Calculated properties

compound; case; method; remark; result
the transition state for diffusion of N into the Ni/Si-terminated NiSi(010) surface; axes b < a < c, the most weakly bound atom of an adsorbed layer of 10.4 N atoms/nm² (6 per cell), with the others left on the surface, between its most stable site up to 2.15 Å deep and that 2.15 to 4.3 Å deep; rev-vdW-DF2; a whole plane shifted sideways, so it may depend on the slab's size; "vertical offset of N above the highest atoms of the clean substrate -2.59 Å; d_min(N–Si) 1.83 Å; d_min(N–Ni) 1.85 Å; distance d_N–N to the nearest neighbouring N of the overlayer 3.67 Å; q_Bader(N) -1.75 e"
N adatom on the Al-terminated NiAl(100) surface; N coverage 10.6 atoms/nm² (7 per cell), most weakly bound adatom at its most stable site, the rest staying adsorbed; rev-vdW-DF2; -; "vertical offset of N above the highest atoms of the clean substrate 0.62 Å; d_min(N–Al) 1.85 Å; d_min(N–Ni) 2.13 Å; distance d_N–N to the nearest neighbouring N of the overlayer 2.98 Å; q_Bader(N) -2.14 e"